Computed values

| Crystal | Case | Functional | Remark | Greatest depth of the Xe (below the host's highest atom, negative above it) [Å] | Closest approach of the projectile to any Br atom [Å] | Closest approach of the projectile to any Si atom [Å] | Greatest recoil energy of any of the slab's Si atoms [eV] | Greatest recoil energy of any of the slab's Br atoms [eV] |
|---|---|---|---|---|---|---|---|---|
| Br-terminated Si(100)-(2×1) (one Br per dimer atom) | one impact of a neutral 25 eV Xe atom, incident along the normal, on a line that passes 0.93 Å from Br 2.1 Å above the top and 0.70 Å from Si at the top, slab at 0 K | r2SCAN molecular dynamics | one trajectory, not a mean | -1.02 | 2.06 | 2.78 | 1.48 | 13.88 |